Simulation summary

According to r²SCAN, Au2ZrAl (Fm-3m) has a gold 5d density of states at the Fermi energy per eV per gold atom of 0.064, a zirconium 4d density of states at the Fermi energy per eV per zirconium atom of 0.61 and an aluminum 3p density of states at the Fermi energy per eV per aluminum atom of 0.23.

At the r²SCAN level, SrCuGa2 (No. 166) shows a mean atomic volume of 21.9 Å^3/atom.

According to r2SCAN+rVV10, La6SbAs3Te2 (No. 12) has a minimum lanthanum–arsenic bond distance d_min of 3.05 Å, a minimum lanthanum–antimony bond distance d_min of 3.23 Å and a minimum lanthanum–tellurium bond distance d_min of 3.27 Å.

At the r²SCAN level, CaBi2TcO6 (No. 14) shows an effective mass of holes in the b direction of 1.2 m0, a hole mass 20° off [101] of 3.5 m0 and a hole mass 16° off [10−1] of 3.9 m0.

According to r²SCAN, Bi2CuScS5 (No. 36) has an electron band mass of 0.40 m0.

At the r2SCAN+U+rVV10 shifted to the HSE06 gap level, TlSrTiBr6 (No. 9) shows a computed E_onset − Eg of 0.09 eV, a direct optical absorption onset E_onset at 10 μm⁻¹ of 3.81 eV, a 589 nm absorption coefficient due to k-conserving transitions of 0.00 per μm and a maximum theoretical PV efficiency for a 0.5-micrometer-thick absorber (direct absorption only) of 5.1 %.

At the HSE level, CsNiPaSe3 (P21/m) shows a highest Ni on-site moment magnitude within atom-centered spheres of 0.94 Bohr magnetons and a highest Pa on-site moment magnitude within atom-centered spheres of 0.86 Bohr magnetons.

According to r²SCAN, Rb2Pa(PO4)2 (No. 147) has an electron eff. mass (ab plane) of 5.6 m0.

According to r2SCAN+U, LiTl2CoF6 (No. 71) has a m*h,a of 1.4 m0, an effective mass of holes in the b direction of 1.8 m0 and a hole mass parallel to the c-axis of 6.8 m0.

According to r²SCAN, SrMn2As2 (No. 139) has an electron eff. mass (ab plane) of 1.0 m0 and an effective mass of electrons along the crystallographic c axis of 0.51 m0.

At the r2SCAN+rVV10 shifted to the HSE06 gap level, C5H4O2N2 (P21/m) shows a RI (long-wavelength limit) of 1.74, an ε∞ of 3.03, a real part of the complex refractive index at 589 nm of 1.78, a birefringence Δn at long wavelengths of 0.396, a Δn(589 nm) of 0.427 and an Abbe number (νd) of 29.

At the r²SCAN level, CaAgIn5 (P4/mmm) shows a calcium 3d density of states at the Fermi energy per eV per calcium atom of 0.36, a silver 4d density of states at the Fermi energy per eV per silver atom of 0.095, an indium 5s density of states at the Fermi energy per eV per indium atom of 0.12 and an indium 5p density of states at the Fermi energy per eV per indium atom of 0.39.

At the r2SCAN+U level, Sr4Cr3O9 (No. 1) shows an energy separation to the next valence band of the same spin of 0.01 eV.

At the r²SCAN level, CoPtGe2 (No. 11) shows a reflectivity at 450 nm of 46 %, a reflectivity at 550 nm of 51 %, a reflectivity at 633 nm of 53 % and a reflectivity at 650 nm of 54 %.

At the r2SCAN+rVV10 level, BaDy2Se4 (Pnma) shows a mean atomic volume of 28.5 Å^3/atom.

At the r2SCAN+rVV10 level, K3NpZr2Te6 (P-1) shows a neptunium 6d density of states at the Fermi energy per eV per neptunium atom of 0.45, a neptunium 5f density of states at the Fermi energy per eV per neptunium atom of 0.10, a zirconium 4d density of states at the Fermi energy per eV per zirconium atom of 1.17, a tellurium 5s density of states at the Fermi energy per eV per tellurium atom of 0.002 and a tellurium 5p density of states at the Fermi energy per eV per tellurium atom of 0.059.

At the r²SCAN level, Ti2Ta2Nb5 (No. 2) shows an electronic DOS at the Fermi energy of 1.44 per eV per atom.

At the r²SCAN level, BaPd4BiP2 (P4/mmm) shows a per-atom electron population of the occupied Bi(6p) states of 3.1, a centroid of the occupied Bi 6p PDOS (EF = 0) of -3.65 eV, a per-atom electron population of the occupied P(3p) states of 3.9 and a centroid of the occupied P 3p PDOS (EF = 0) of -3.67 eV.

At the r²SCAN level, Sr2CuUO6 (No. 12) shows an energy above the ground-state hull of 50 meV per atom, a cohesive energy (E_coh) of 5.82 eV atom⁻¹, a ρ of 6.76 g/cm3 and a ΔHf (incl. SOC) of -2.852 eV atom⁻¹.

At the r2SCAN+rVV10 level, Cu2HgSnSe4 (Pmn21) shows a bulk modulus B0 of 63 GPa.

At the r2SCAN+rVV10 level, Eu2SnBr6 (No. 166) shows a per-atom electron population of the occupied Br(4p) states of 5.3 and a centroid of the occupied Br 4p PDOS (EF = 0) of -4.63 eV.

At the r²SCAN level, Y4Ni3Ge (No. 25) shows an ε2^inter(3 eV) of 10 and an ε2^inter(5 eV) of 6.2.

At the r2SCAN+rVV10 level, In2ThCl6 (No. 14) shows an average Bader charge of In of 0.82 e, an average Bader charge of Th of 2.60 e and an average Bader charge of Cl of -0.71 e.

According to r²SCAN, Fr2ThF7 (No. 15) has a mean atomic volume of 20.1 Å^3/atom.